amorphous InGaZnO<sub>4</sub> cooled from the melt at 270 K/ps, Ga atom (bonded to 4 O; 3.03 Å from the defect) at interstitial H (charge -1; as a hydroxyl; nearest metals Ga at 2.5 Å, Zn at 2.6 Å, Ga at 2.6 Å, In at 2.8 Å and Ga at 3.0 Å) by LAK on r2SCAN geometries (remark: such values missed their lab check; a learned potential made the glass; metals trap two of the electrons, and in HSE06 such forms are almost never as stable as charge +1; includes a lasting rearrangement of the glass) => NQCC C_Q for Ga-71 20.7 MHz